{"compound": "Pb2SnTiO6", "space_group": "P4mm", "system": "-2% biaxial strain in the (001) plane", "method": "PBEsol", "atomic volume [Å^3/atom]": 13.2}
{"compound": "Sb4SeTe5", "space_group": "Cm", "system": "at 3 GPa", "method": "r2SCAN+D3(BJ)", "atomic volume [Å^3/atom]": 29.1}
{"compound": "HfZr2CN2", "space_group": "P3m1", "system": "uniaxial strain ∥ [0001]: +2.4%", "method": "PBEsol", "atomic volume [Å^3/atom]": 12.1}
{"compound": "Zr2WHfSi4", "space_group": "Pm", "method": "r2SCAN", "atomic volume [Å^3/atom]": 16.4}
{"compound": "ordered Hf0.5Zr0.5GeO4", "space_group": "Cm", "method": "MACE-MPA-0 (machine-learned potential)", "atomic volume [Å^3/atom]": 12.8}
{"compound": "MgZnSiGeO6", "space_group": "R3", "system": "-1.5% biaxial strain in the (0001) plane", "method": "rigid-ion Morse (force field)", "atomic volume [Å^3/atom]": 9.3}
{"compound": "Ag3In4", "space_group": "I4/mmm", "method": "LDA", "atomic volume [Å^3/atom]": 19.9}
{"compound": "BaCr7O12", "space_group": "Im-3", "method": "PBE+U", "atomic volume [Å^3/atom]": 10.8}